Calculated properties

Calculations on a Co substitutional on Cu (site 1 of 2) in Cu$_{2}$NiPt (I-4m2) (x_Co = 25%) with r²SCAN yield a spin polarization P close to the Fermi level of -56.86 %, a net spin magnetization integrated over the cell of 3.677 μB and a max. atomic spin moment m$_{s}$ of 2.058 μB. With r²SCAN+SOC, we obtain for the (100) surface plane of HfSiTa (P4/nmm) (film thickness 9.5 Å) an electron work function of 4.2 eV. With PET-OMAD-S (machine-learned potential), we obtain for the (100) surface plane of Pb$_{4}$SSe$_{4}$Sn (C2/m) (film thickness 12.3 Å) an E$_{surf}$ of 0.4 J/m^2. With HSE, we obtain for the (11-20) surface plane of Eu$_{2}$O$_{2}$S (P-3m1) (film thickness 3.8 Å) an ionization energy of 5.2 eV.